DFT results

HSE06 gives substitutional Hf on the N site (Hf_N) in freestanding monolayer h-BN (remark: the same atoms are lower as another defect; depends on the cell's size; a lower bound, as the guest's own compounds aren't counted; not checked against measurements) an E^f[D^0] at the B-rich limit, with hcp Hf as the Hf reservoir of 7.97 eV and an E^f[D^0] at the N-rich limit, with hcp Hf as the Hf reservoir of 10.64 eV.

r2SCAN gives an O atom (bonded to 4 In; 3.28 Å from the defect) at an O vacancy with one H 4.3 Å away (charge -1; as H on metal; the missing O was bonded to 2 In and 1 Ga; the metals nearest to the vacant site are In at 1.8 Å, In at 2.0 Å, In at 2.2 Å, In at 2.3 Å and In at 3.8 Å) in amorphous InGaO_x (In/Ga = 2/1) (remark: not checked against measurements; a learned potential made the glass; it may ionize in a larger cell; metals trap two of the electrons, and in HSE06 such forms are almost never as stable as charge +1; without the cell's charged background, about 0.2 eV higher per unit of positive charge; with the core hole its sign may differ) an initial-state O 1s binding energy relative to the average for oxygen in the defect-free film of 0.49 eV and a defect-induced initial-state shift in the O 1s binding energy of the same atom of 0.03 eV.

r2SCAN gives F at the Σ7(321)[-111] symmetric tilt GB in fcc Ir (substitutional at Ir site, 1.21 solute atoms/nm²) a d_min(F-Ir) of 2.15 Å, a Q_Bader of solute F of -0.67 e and a Δδn (normal expansion, relative to clean GB) of -0.01 Å.

r2SCAN gives the 12 In atoms in amorphous InGaO_x (In/Ga = 1/5) (melt-quench model no. 4, without defects) (remark: such values missed their lab check, which had only other elements; a learned potential made the glass) an average absolute nuclear quadrupole coupling constant C_Q of ¹¹⁵In across all sites of 178 MHz, a mean absolute ¹¹⁵In quadrupolar coupling constant C_Q over the 4 sites coordinated by 5 O atoms of 164 MHz and a mean absolute ¹¹⁵In quadrupolar coupling constant C_Q over the 8 sites coordinated by 6 O atoms of 185 MHz.

PBEsol ΔSCF on r2SCAN+rVV10 geometries gives an N atom (in C8H25N4Sn; bonded to H, 2 C and Sn) of reacted Sn(NMe2)4 (turned into C8H25N4Sn (with H from the slab, on Hf and O)) on hydroxylated monoclinic HfO2(-111), with 2.3 terminal OH, 2.3 bridging OH and 2.3 H2O per nm² (coverage 0.76 per nm²) (remark: not checked against measurements; other products may be lower) a shift in N 1s binding energy from that of N bonded to 2 C and Sn in tetrakis(dimethylamido)tin(IV) vapour of 1.29 eV.

r2SCAN on HSE06 geometries predicts that Li on Al's site in wurtzite AlN in P63mc (charge +1, spin 3/2, about C3v symmetry, nucleus: N with 3 Al at 1.87 Å and 1 Li at 2.01 Å, 3.28 Å from the atom with the most spin) has a CQ(¹⁴N) of 1.49 MHz and a net spin within the atom's Voronoi cell of 0.277 electrons.

HSE06-D3(BJ)//r2SCAN+rVV10 with a ωB97M-V cluster correction predicts that the reaction Cl(g) + H* → HCl(g) (abstraction by a radical) at a surface C atom on H-terminated diamond(001)-(2×1) (1.01 nm² simulation cell) (remark: not checked against measurements) has an energy of reaction between isolated reactants and isolated products of 0.19 eV.

optB88-vdW on rev-vdW-DF2 geometries gives an ordered monolayer of the carboxylic acid C9H18O2 (R-COOH → RCOO* + ½ H2, R = octyl) on bare WC(0001), ending in W (3.9 molecules per nm², 2 per cell) (remark: this kind of calculation missed its lab check; such changes were mostly too negative; noisy by about 0.05 eV; a carboxylate has bent over, and binds through its carbon too) a work function shift relative to the uncoated surface of -1.32 eV.